- Pb2Bi2O2S3 [#12], temperature: 900, bands: hse06, carriers: electrons, doping: 19: AMSET without the carriers' screening of phonons (r2SCAN's bands fitted to HSE06's, without spin-orbit coupling) electron mobility at 900 K (AMSET) 22 cm2/V·s, electron mobility μe at 900 K along the second-highest-mobility axis (AMSET) 22 cm2/V·s, ratio of POP to total scattering rate for electrons in the pristine crystal at T = 900 K 96 %, electron POP scattering rate at 900 K (undoped crystal) 249.7 per ps, electron mobility at n = 10¹⁹ cm⁻³ and 900 K (AMSET) 21 cm2/V·s, electrical conductivity at an electron concentration of 10¹⁹ cm⁻³ and 900 K (AMSET) 34 S/cm
- Sr2CeO4 [#55]: AMSET without the carriers' screening of phonons (r2SCAN's bands fitted to HSE06's, with spin-orbit coupling) electron mobility at 900 K (AMSET) 0.0 cm2/V·s, maximum n-type power factor at 900 K (AMSET) 0.4 μW/(cm K²), S (AMSET, ne = 10¹⁹ cm⁻³, T = 900 K) -667 μV K⁻¹, ZT at optimal n-type doping (T = 900 K, assumed κL) 0.03, electron mobility μe at 900 K along the second-highest-mobility axis (AMSET) 0.0 cm2/V·s, electron POP scattering rate at 900 K (undoped crystal) 1390.3 per ps
- MgZn2Se3 [Cc]: AMSET without the carriers' screening of phonons (r2SCAN's bands fitted to HSE06's, with spin-orbit coupling) electron mobility at 900 K (AMSET) 61 cm2/V·s, maximum n-type power factor at 900 K (AMSET) 4.5 μW/(cm K²), S (AMSET, ne = 10¹⁹ cm⁻³, T = 900 K) -217 μV K⁻¹, ZT at optimal n-type doping (T = 900 K, assumed κL) 0.32, electron mobility μe at 900 K along the second-highest-mobility axis (AMSET) 60 cm2/V·s, electron POP scattering rate at 900 K (undoped crystal) 149.0 per ps
- Lu2WO6 [#13]: AMSET without the carriers' screening of phonons (r2SCAN's bands fitted to HSE06's, with spin-orbit coupling) electron mobility at 900 K (AMSET) 0.0 cm2/V·s, maximum n-type power factor at 900 K (AMSET) 0.7 μW/(cm K²), S (AMSET, ne = 10¹⁹ cm⁻³, T = 900 K) -589 μV K⁻¹, ZT at optimal n-type doping (T = 900 K, assumed κL) 0.06, electron mobility μe at 900 K along the second-highest-mobility axis (AMSET) 0.0 cm2/V·s, electron POP scattering rate at 900 K (undoped crystal) 1015.3 per ps
- LaIn3S6 [P21/m]: AMSET without the carriers' screening of phonons (r2SCAN's bands fitted to HSE06's, with spin-orbit coupling) electron mobility at 900 K (AMSET) 11 cm2/V·s, maximum n-type power factor at 900 K (AMSET) 3.4 μW/(cm K²), S (AMSET, ne = 10¹⁹ cm⁻³, T = 900 K) -337 μV K⁻¹, ZT at optimal n-type doping (T = 900 K, assumed κL) 0.27, electron mobility μe at 900 K along the second-highest-mobility axis (AMSET) 13 cm2/V·s, electron POP scattering rate at 900 K (undoped crystal) 306.0 per ps
- CsIn5S8 [#12]: AMSET without the carriers' screening of phonons (r2SCAN's bands fitted to HSE06's, with spin-orbit coupling) electron mobility at 900 K (AMSET) 11 cm2/V·s, maximum n-type power factor at 900 K (AMSET) 4.1 μW/(cm K²), S (AMSET, ne = 10¹⁹ cm⁻³, T = 900 K) -328 μV K⁻¹, ZT at optimal n-type doping (T = 900 K, assumed κL) 0.27, electron mobility μe at 900 K along the second-highest-mobility axis (AMSET) 13 cm2/V·s, electron POP scattering rate at 900 K (undoped crystal) 377.4 per ps
- La2Mo3O12 [#15]: AMSET without the carriers' screening of phonons (r2SCAN's bands fitted to HSE06's, with spin-orbit coupling) electron mobility at 900 K (AMSET) 0.0 cm2/V·s, maximum n-type power factor at 900 K (AMSET) 0.6 μW/(cm K²), S (AMSET, ne = 10¹⁹ cm⁻³, T = 900 K) -599 μV K⁻¹, ZT at optimal n-type doping (T = 900 K, assumed κL) 0.05, electron mobility μe at 900 K along the second-highest-mobility axis (AMSET) 0.0 cm2/V·s, electron POP scattering rate at 900 K (undoped crystal) 1531.9 per ps
- LiVO3 [#148], temperature: 900, bands: hse06, carriers: electrons, doping: 19: AMSET without the carriers' screening of phonons (r2SCAN's bands fitted to HSE06's, with spin-orbit coupling) electron mobility at 900 K (AMSET) 0.0 cm2/V·s, electron mobility μe at 900 K along the second-highest-mobility axis (AMSET) 1 cm2/V·s, ratio of POP to total scattering rate for electrons in the pristine crystal at T = 900 K 96 %, electron POP scattering rate at 900 K (undoped crystal) 860.6 per ps, electron mobility at n = 10¹⁹ cm⁻³ and 900 K (AMSET) 0.0 cm2/V·s, electrical conductivity at an electron concentration of 10¹⁹ cm⁻³ and 900 K (AMSET) 1 S/cm
- SrBiO2I [#63]: AMSET without the carriers' screening of phonons (r2SCAN's bands fitted to HSE06's, with spin-orbit coupling) electron mobility at 900 K (AMSET) 3 cm2/V·s, maximum n-type power factor at 900 K (AMSET) 3.9 μW/(cm K²), S (AMSET, ne = 10¹⁹ cm⁻³, T = 900 K) -470 μV K⁻¹, ZT at optimal n-type doping (T = 900 K, assumed κL) 0.30, electron mobility μe at 900 K along the second-highest-mobility axis (AMSET) 2 cm2/V·s, electron POP scattering rate at 900 K (undoped crystal) 675.7 per ps
- BaLaCuTe3 [Pnma]: AMSET without the carriers' screening of phonons (r2SCAN's bands fitted to HSE06's, with spin-orbit coupling) electron mobility at 900 K (AMSET) 11 cm2/V·s, maximum n-type power factor at 900 K (AMSET) 4.5 μW/(cm K²), S (AMSET, ne = 10¹⁹ cm⁻³, T = 900 K) -356 μV K⁻¹, ZT at optimal n-type doping (T = 900 K, assumed κL) 0.32, electron mobility μe at 900 K along the second-highest-mobility axis (AMSET) 7 cm2/V·s, electron POP scattering rate at 900 K (undoped crystal) 318.2 per ps
- LaGaTe2 [#11]: AMSET without the carriers' screening of phonons (r2SCAN's bands fitted to HSE06's, with spin-orbit coupling) electron mobility at 900 K (AMSET) 10 cm2/V·s, maximum n-type power factor at 900 K (AMSET) 19.5 μW/(cm K²), S (AMSET, ne = 10¹⁹ cm⁻³, T = 900 K) -482 μV K⁻¹, ZT at optimal n-type doping (T = 900 K, assumed κL) 1.01, electron mobility μe at 900 K along the second-highest-mobility axis (AMSET) 5 cm2/V·s, electron POP scattering rate at 900 K (undoped crystal) 247.6 per ps
- SrBiO3 [#146]: AMSET without the carriers' screening of phonons (r2SCAN's bands fitted to HSE06's, with spin-orbit coupling) electron mobility at 900 K (AMSET) 0.0 cm2/V·s, maximum n-type power factor at 900 K (AMSET) 0.4 μW/(cm K²), S (AMSET, ne = 10¹⁹ cm⁻³, T = 900 K) -585 μV K⁻¹, ZT at optimal n-type doping (T = 900 K, assumed κL) 0.03, electron mobility μe at 900 K along the second-highest-mobility axis (AMSET) 0.0 cm2/V·s, electron POP scattering rate at 900 K (undoped crystal) 2221.0 per ps
- Y2ScN3 [P-3m1]: AMSET without the carriers' screening of phonons (r2SCAN's bands fitted to HSE06's, with spin-orbit coupling) electron mobility at 900 K (AMSET) 39 cm2/V·s, maximum n-type power factor at 900 K (AMSET) 21.5 μW/(cm K²), S (AMSET, ne = 10¹⁹ cm⁻³, T = 900 K) -362 μV K⁻¹, ZT at optimal n-type doping (T = 900 K, assumed κL) 0.95, electron mobility μe at 900 K along the second-highest-mobility axis (AMSET) 39 cm2/V·s, electron POP scattering rate at 900 K (undoped crystal) 163.8 per ps
- TlLaF4 [#62], temperature: 900, bands: hse06, carriers: electrons, doping: 19: AMSET without the carriers' screening of phonons (r2SCAN's bands fitted to HSE06's, with spin-orbit coupling) electron mobility at 900 K (AMSET) 2 cm2/V·s, electron mobility μe at 900 K along the second-highest-mobility axis (AMSET) 1 cm2/V·s, ratio of POP to total scattering rate for electrons in the pristine crystal at T = 900 K 97 %, electron POP scattering rate at 900 K (undoped crystal) 1307.6 per ps, electron mobility at n = 10¹⁹ cm⁻³ and 900 K (AMSET) 2 cm2/V·s, electrical conductivity at an electron concentration of 10¹⁹ cm⁻³ and 900 K (AMSET) 3 S/cm
- MgBe2Te3 [#36], temperature: 900, carriers: electrons, doping: 19: AMSET, without screening, in r2SCAN with spin-orbit coupling electron mobility at 900 K (AMSET) 16 cm2/V·s, S (AMSET, ne = 10¹⁹ cm⁻³, T = 900 K) -537 μV K⁻¹, maximum n-type power factor at 900 K (AMSET) 46.3 μW/(cm K²)
- MgSb2Te4 [R-3m]: AMSET without the carriers' screening of phonons (r2SCAN's bands fitted to HSE06's, with spin-orbit coupling) electron mobility at 900 K (AMSET) 38 cm2/V·s, maximum n-type power factor at 900 K (AMSET) 42.0 μW/(cm K²), S (AMSET, ne = 10¹⁹ cm⁻³, T = 900 K) -309 μV K⁻¹, ZT at optimal n-type doping (T = 900 K, assumed κL) 1.16, electron mobility μe at 900 K along the second-highest-mobility axis (AMSET) 50 cm2/V·s, electron POP scattering rate at 900 K (undoped crystal) 135.9 per ps
- CdGaPS [#160]: AMSET without the carriers' screening of phonons (r2SCAN's bands fitted to HSE06's, with spin-orbit coupling) electron mobility at 900 K (AMSET) 117 cm2/V·s, maximum n-type power factor at 900 K (AMSET) 9.6 μW/(cm K²), S (AMSET, ne = 10¹⁹ cm⁻³, T = 900 K) -215 μV K⁻¹, ZT at optimal n-type doping (T = 900 K, assumed κL) 0.46, electron mobility μe at 900 K along the second-highest-mobility axis (AMSET) 122 cm2/V·s, electron POP scattering rate at 900 K (undoped crystal) 75.9 per ps
- alpha-SnWO4: AMSET without the carriers' screening of phonons (r2SCAN's bands fitted to HSE06's, with spin-orbit coupling) electron mobility at 900 K (AMSET) 1 cm2/V·s, maximum n-type power factor at 900 K (AMSET) 2.9 μW/(cm K²), S (AMSET, ne = 10¹⁹ cm⁻³, T = 900 K) -507 μV K⁻¹, ZT at optimal n-type doping (T = 900 K, assumed κL) 0.23, electron mobility μe at 900 K along the second-highest-mobility axis (AMSET) 1 cm2/V·s, electron POP scattering rate at 900 K (undoped crystal) 808.5 per ps
- defect chalcopyrite CdIn2Se4 [I-4]: AMSET without the carriers' screening of phonons (r2SCAN's bands fitted to HSE06's, with spin-orbit coupling) electron mobility at 900 K (AMSET) 67 cm2/V·s, maximum n-type power factor at 900 K (AMSET) 4.7 μW/(cm K²), S (AMSET, ne = 10¹⁹ cm⁻³, T = 900 K) -215 μV K⁻¹, ZT at optimal n-type doping (T = 900 K, assumed κL) 0.33, electron mobility μe at 900 K along the second-highest-mobility axis (AMSET) 71 cm2/V·s, electron POP scattering rate at 900 K (undoped crystal) 136.3 per ps
- MgZnTeSe [#160]: AMSET without the carriers' screening of phonons (r2SCAN's bands fitted to HSE06's, with spin-orbit coupling) electron mobility at 900 K (AMSET) 67 cm2/V·s, maximum n-type power factor at 900 K (AMSET) 5.5 μW/(cm K²), S (AMSET, ne = 10¹⁹ cm⁻³, T = 900 K) -222 μV K⁻¹, ZT at optimal n-type doping (T = 900 K, assumed κL) 0.34, electron mobility μe at 900 K along the second-highest-mobility axis (AMSET) 67 cm2/V·s, electron POP scattering rate at 900 K (undoped crystal) 130.6 per ps
- Ba3(AsO4)2 [#166]: AMSET without the carriers' screening of phonons (r2SCAN's bands fitted to HSE06's, with spin-orbit coupling) electron mobility at 900 K (AMSET) 4 cm2/V·s, maximum n-type power factor at 900 K (AMSET) 1.3 μW/(cm K²), S (AMSET, ne = 10¹⁹ cm⁻³, T = 900 K) -321 μV K⁻¹, ZT at optimal n-type doping (T = 900 K, assumed κL) 0.11, electron mobility μe at 900 K along the second-highest-mobility axis (AMSET) 4 cm2/V·s, electron POP scattering rate at 900 K (undoped crystal) 930.1 per ps
- CIPS (CuInP2S6) [#9]: AMSET without the carriers' screening of phonons (r2SCAN's bands fitted to HSE06's, with spin-orbit coupling) electron mobility at 900 K (AMSET) 14 cm2/V·s, maximum n-type power factor at 900 K (AMSET) 3.2 μW/(cm K²), S (AMSET, ne = 10¹⁹ cm⁻³, T = 900 K) -320 μV K⁻¹, ZT at optimal n-type doping (T = 900 K, assumed κL) 0.25, electron mobility μe at 900 K along the second-highest-mobility axis (AMSET) 17 cm2/V·s, electron POP scattering rate at 900 K (undoped crystal) 245.8 per ps
- CaCu2O4 [#88]: AMSET without the carriers' screening of phonons (r2SCAN's bands fitted to HSE06's, with spin-orbit coupling) electron mobility at 900 K (AMSET) 3 cm2/V·s, maximum n-type power factor at 900 K (AMSET) 7.4 μW/(cm K²), S (AMSET, ne = 10¹⁹ cm⁻³, T = 900 K) -514 μV K⁻¹, ZT at optimal n-type doping (T = 900 K, assumed κL) 0.55, electron mobility μe at 900 K along the second-highest-mobility axis (AMSET) 4 cm2/V·s, electron POP scattering rate at 900 K (undoped crystal) 200.4 per ps
- InGa3Se4 [#186]: AMSET without the carriers' screening of phonons (r2SCAN's bands fitted to HSE06's, with spin-orbit coupling) electron mobility at 900 K (AMSET) 79 cm2/V·s, maximum n-type power factor at 900 K (AMSET) 13.7 μW/(cm K²), S (AMSET, ne = 10¹⁹ cm⁻³, T = 900 K) -253 μV K⁻¹, ZT at optimal n-type doping (T = 900 K, assumed κL) 0.47, electron mobility μe at 900 K along the second-highest-mobility axis (AMSET) 91 cm2/V·s, electron POP scattering rate at 900 K (undoped crystal) 89.1 per ps
- NaGaW2O8 [#15], temperature: 900, bands: hse06, carriers: electrons, doping: 19: AMSET without the carriers' screening of phonons (r2SCAN's bands fitted to HSE06's, with spin-orbit coupling) electron mobility at 900 K (AMSET) 0.0 cm2/V·s, electron mobility μe at 900 K along the second-highest-mobility axis (AMSET) 0.0 cm2/V·s, ratio of POP to total scattering rate for electrons in the pristine crystal at T = 900 K 98 %, electron POP scattering rate at 900 K (undoped crystal) 884.0 per ps, electron mobility at n = 10¹⁹ cm⁻³ and 900 K (AMSET) 0.0 cm2/V·s, electrical conductivity at an electron concentration of 10¹⁹ cm⁻³ and 900 K (AMSET) 1 S/cm
- BiSb3S6 [#11]: AMSET without the carriers' screening of phonons (r2SCAN's bands fitted to HSE06's, with spin-orbit coupling) electron mobility at 900 K (AMSET) 6 cm2/V·s, maximum n-type power factor at 900 K (AMSET) 2.9 μW/(cm K²), S (AMSET, ne = 10¹⁹ cm⁻³, T = 900 K) -365 μV K⁻¹, ZT at optimal n-type doping (T = 900 K, assumed κL) 0.23, electron mobility μe at 900 K along the second-highest-mobility axis (AMSET) 5 cm2/V·s, electron POP scattering rate at 900 K (undoped crystal) 409.2 per ps
- CdBe4Te5 [#119]: AMSET without the carriers' screening of phonons (r2SCAN's bands fitted to HSE06's, with spin-orbit coupling) electron mobility at 900 K (AMSET) 21 cm2/V·s, maximum n-type power factor at 900 K (AMSET) 24.4 μW/(cm K²), S (AMSET, ne = 10¹⁹ cm⁻³, T = 900 K) -448 μV K⁻¹, ZT at optimal n-type doping (T = 900 K, assumed κL) 1.05, electron mobility μe at 900 K along the second-highest-mobility axis (AMSET) 29 cm2/V·s, electron POP scattering rate at 900 K (undoped crystal) 125.6 per ps
- K2PbIn2O6 [#12]: AMSET without the carriers' screening of phonons (r2SCAN's bands fitted to HSE06's, with spin-orbit coupling) electron mobility at 900 K (AMSET) 8 cm2/V·s, maximum n-type power factor at 900 K (AMSET) 2.1 μW/(cm K²), S (AMSET, ne = 10¹⁹ cm⁻³, T = 900 K) -312 μV K⁻¹, ZT at optimal n-type doping (T = 900 K, assumed κL) 0.17, electron mobility μe at 900 K along the second-highest-mobility axis (AMSET) 10 cm2/V·s, electron POP scattering rate at 900 K (undoped crystal) 480.3 per ps
- Mg5SeS4 [#166], temperature: 900, bands: hse06, carriers: electrons, doping: 19: AMSET without the carriers' screening of phonons (r2SCAN's bands fitted to HSE06's, with spin-orbit coupling) electron mobility at 900 K (AMSET) 13 cm2/V·s, electron mobility μe at 900 K along the second-highest-mobility axis (AMSET) 13 cm2/V·s, ratio of POP to total scattering rate for electrons in the pristine crystal at T = 900 K 99 %, electron POP scattering rate at 900 K (undoped crystal) 375.9 per ps, electron mobility at n = 10¹⁹ cm⁻³ and 900 K (AMSET) 12 cm2/V·s, electrical conductivity at an electron concentration of 10¹⁹ cm⁻³ and 900 K (AMSET) 20 S/cm
- melilite-type Ba2ZnGe2O7: AMSET without the carriers' screening of phonons (r2SCAN's bands fitted to HSE06's, with spin-orbit coupling) electron mobility at 900 K (AMSET) 6 cm2/V·s, maximum n-type power factor at 900 K (AMSET) 2.0 μW/(cm K²), S (AMSET, ne = 10¹⁹ cm⁻³, T = 900 K) -315 μV K⁻¹, ZT at optimal n-type doping (T = 900 K, assumed κL) 0.15, electron mobility μe at 900 K along the second-highest-mobility axis (AMSET) 7 cm2/V·s, electron POP scattering rate at 900 K (undoped crystal) 647.6 per ps
- Na3InO3 [P21/c], temperature: 900, bands: hse06, carriers: electrons, doping: 19: AMSET without the carriers' screening of phonons (r2SCAN's bands fitted to HSE06's, with spin-orbit coupling) electron mobility at 900 K (AMSET) 8 cm2/V·s, electron mobility μe at 900 K along the second-highest-mobility axis (AMSET) 8 cm2/V·s, ratio of POP to total scattering rate for electrons in the pristine crystal at T = 900 K 100 %, electron POP scattering rate at 900 K (undoped crystal) 554.7 per ps, electron mobility at n = 10¹⁹ cm⁻³ and 900 K (AMSET) 7 cm2/V·s, electrical conductivity at an electron concentration of 10¹⁹ cm⁻³ and 900 K (AMSET) 12 S/cm
- Sr2GeO4 [#14]: AMSET without the carriers' screening of phonons (r2SCAN's bands fitted to HSE06's, with spin-orbit coupling) electron mobility at 900 K (AMSET) 6 cm2/V·s, maximum n-type power factor at 900 K (AMSET) 1.8 μW/(cm K²), S (AMSET, ne = 10¹⁹ cm⁻³, T = 900 K) -313 μV K⁻¹, ZT at optimal n-type doping (T = 900 K, assumed κL) 0.14, electron mobility μe at 900 K along the second-highest-mobility axis (AMSET) 6 cm2/V·s, electron POP scattering rate at 900 K (undoped crystal) 693.5 per ps